DFT results

Ti_4/Si(100)-p(2×2), clean, asymmetric dimers, lowest form found, unreacted with the surface | HSE06+D3(BJ)//r2SCAN+rVV10 (remark: the same calculation in r2SCAN+rVV10 missed its lab check; may include a change of the surface itself; an atom lies within the surface; the intact adatom is only metastable; a much lower form may have been missed; the flat form isn't level) | binding energy per atom against isolated adatoms (positive if bound) 0.19 eV